ordered ZnAl0.5In0.5NO (space group Pc); mBEEF (remark: doubtful: it includes the strain energy of another functional's geometry); excess enthalpy over a mechanical mixture of Pca21 ZnAlNO and Pca21 ZnInNO 33.91 meV/atom